1. otherwise H-terminated Ge(001)-(2×1), reaction Si(SiH3)4(g) → Si(SiH3)3* + SiH3* (dissociative adsorption) at the two atoms of one dimer (bare Ge and bare Ge), 2.56 nm² simulation cell: r²SCAN+rVV10 ZPE(TS) − ZPE(adsorbed state) -0.01 eV, ZPE correction to the transition state energy, referenced to the separated reactants -0.01 eV, ZPE shift of the initial-state adsorption energy (before reaction) 0.00 eV, difference in zero-point energy between the product and the separated reactants (product minus reactants) 0.02 eV
2. α-cristobalite SiO2(101) slab terminated by 4.9 single Si–OH groups per nm² of surface, etch step (*O)3SiF + HF(g) → (*O)2SiF2 + *OH (HF breaking the Si-O back bond; biaxially strained by -4%), lateral cell size: 1.50 nm²: r²SCAN+rVV10 zero-point vibrational energy (ZPVE) correction to the barrier height from the adsorbed state -0.07 eV, zero-point energy correction to the TS energy with respect to the isolated reactants 0.01 eV, zero-point energy term in the adsorption energy of the pre-reaction complex 0.08 eV, ΔE_ZPE for forming the product from the separated reactants 0.10 eV
3. Si0.5Ge0.5(100) with mixed Si-OH/Ge-H dimer termination, on alternate sides of the row, etch step (*Ge)(*GeH)(*Si)Si(OH) + HF(g) + HF(g) → (*Ge)(*GeH)(*Si)SiF + HF(g) + H2O(g) (HF replacing OH, with a second HF as the proton's relay), initial bond lengths at one Si site: Si–O 1.66 Å, Si–Si 2.37 Å, Si–Ge 2.39 and 2.46 Å, cell area 1.22 nm²: r²SCAN+rVV10 (remark: one random arrangement of the alloy) ΔE_ZPE for the barrier measured from the adsorbed state -0.04 eV, ZPE correction to the transition-state energy (vs. separated reactants) 0.13 eV, ZPE correction to the coadsorption energy of the two reactant molecules before reaction 0.16 eV, zero-point vibrational energy correction to the overall reaction energy, separated reactants to separated products 0.02 eV
4. (110) surface of silicon with every outermost atom terminated by a single hydrogen atom, etch step H2O2(g) → H2O (near the surface, with no covalent bond to it) + O (on the site's own Si and its neighbour Si), with the surface's Si-Si (the named bond) parted (the first reaction of H2O2 near the Si-Si chain bond of (*Si)(*SiH)2SiH), lateral cell size: 1.25 nm²: r²SCAN+rVV10 zero-point vibrational energy (ZPVE) correction to the barrier height from the adsorbed state -0.05 eV, zero-point energy correction to the TS energy with respect to the isolated reactants -0.03 eV, zero-point energy term in the adsorption energy of the pre-reaction complex 0.02 eV, ΔE_ZPE for forming the product from the separated reactants 0.04 eV
5. otherwise adsorbate-free InAs(110) surface, reaction H2(g) + Cl* → H* + HCl(g) (exchange with a surface group; the molecule's H atom bonds to the surface group's Cl atom, and the rest of the molecule stays on the surface) at a surface In atom, neighbouring As atom carrying H, lateral cell area 1.57 nm²: r²SCAN+rVV10 ZPE(TS) − ZPE(adsorbed state) 0.00 eV, ZPE correction to the transition state energy, referenced to the separated reactants 0.06 eV, ZPE shift of the initial-state adsorption energy (before reaction) 0.07 eV, zero-point vibrational energy (ZPVE) correction to the reaction energy between separated reactants and separated products 0.04 eV
6. (2×1)-reconstructed diamond(100), dimer atoms each terminated by one F, etch step (*C)2(*CF)CF + HF(g) → (*C)(*CF)CF2 + *CH (HF breaking the C-C back bond), lateral cell size: 1.01 nm²: r²SCAN+rVV10 zero-point vibrational energy (ZPVE) correction to the barrier height from the adsorbed state -0.07 eV, zero-point energy correction to the TS energy with respect to the isolated reactants -0.04 eV, zero-point energy term in the adsorption energy of the pre-reaction complex 0.03 eV, ΔE_ZPE for forming the product from the separated reactants 0.18 eV
7. fluorinated α-Al2O3(0001), with 10.2 F per nm², ligand transfer F* + Zn(CH3)2 → CH3* + ZnF(CH3), which hands CH3 to a top Al atom (originally bonded to 2 O and 2 F), 1.37 nm² cell: r²SCAN+rVV10 (remark: the starting site has a lower form) ΔE_ZPE for the barrier measured from the adsorbed state 0.00 eV, ZPE correction to the transition-state energy (vs. separated reactants) 0.04 eV, zero-point energy change upon adsorption prior to reaction 0.04 eV, zero-point vibrational energy correction to the overall reaction energy, separated reactants to separated products 0.00 eV
8. GaF3(01-12) at its fivefold site, ligand transfer F* + SiCl4 → Cl* + SiFCl3, which hands Cl to a top Ga atom (originally bonded to 5 F; already with 2 Cl in place of as many F), 2.01 nm² cell: r²SCAN+rVV10 (remark: other bonds change too) zero-point correction to the activation barrier (from an intermediate) 0.00 eV, ZPE correction to the transition-state energy (vs. separated reactants) 0.01 eV
9. β-Si3N4(0001) with 6.0 Si-H and 6.0 NH per nm², etch step (*N)2(*NH)SiH + HF(g) + NH3(g) → (*N)(*NH)SiHF + *NH + NH3(g) (HF breaking the Si-N back bond (to *N), with NH3 as the proton's relay), 1.50 nm² cell: r²SCAN+rVV10 zero-point vibrational energy (ZPVE) correction to the barrier height from the adsorbed state -0.02 eV, zero-point energy correction to the TS energy with respect to the isolated reactants 0.14 eV, ZPE correction to the coadsorption energy of both molecules before reaction 0.15 eV, zero-point contribution to ΔE_rxn from separated reactants to separated products 0.12 eV
10. clean AlAs(001)-c(4×4)β, reaction H2S(g) → SH* + H* (dissociative adsorption) at the two atoms of one dimer (bare As and bare As), the dimer is the middle one of its block, 1.28 nm² cell: r²SCAN+rVV10 ZPE contribution to Ea (from the adsorbed state) -0.05 eV, ZPE correction to the TS energy (relative to separated reactants) -0.02 eV, ZPE(adsorbed pre-reaction complex) − ZPE(separated reactants) 0.03 eV, ZPE(product) − ZPE(separated reactants) 0.03 eV
11. W(110), with half a layer of O in threefold hollows (2×1), etch step *W + *OH + HBr(g) → *W-Br + H2O(g) (HBr turning OH into H2O; once the site has reacted with 1 HBr), 1.13 nm² cell: r²SCAN+rVV10 (remark: other bonds change too; the saddle covers only a later part of the step; the saddle covers only part of the step) ΔE_ZPE for the barrier measured from the adsorbed state -0.03 eV, ZPE correction to the transition-state energy (vs. separated reactants) 0.00 eV
12. hydroxylated Y2O3 (bixbyite) (111), 3.1 bridging OH/nm^2, reaction O-H* + SiH3(NiPr2) → O-SiH3* + HNiPr2 (first ligand exchange), 1.94 nm² simulation cell: r²SCAN+rVV10 ZPE(TS) − ZPE(adsorbed state) -0.05 eV, ZPE correction to the transition state energy, referenced to the separated reactants 0.01 eV, ZPE shift of the initial-state adsorption energy (before reaction) 0.06 eV, zero-point vibrational energy (ZPVE) correction to the reaction energy between separated reactants and separated products 0.04 eV
13. otherwise clean GaAs(001)-β2(2×4), reaction PH2* + H* → PH* + H2(g) (elimination from an adsorbed fragment; the group's H leaves with the other site's H) at a threefold atom at the trench's edge and the dimer atom that it bears (Ga-PH2 and As-H), 2.55 nm² cell: r²SCAN+rVV10 zero-point energy correction to the activation energy -0.09 eV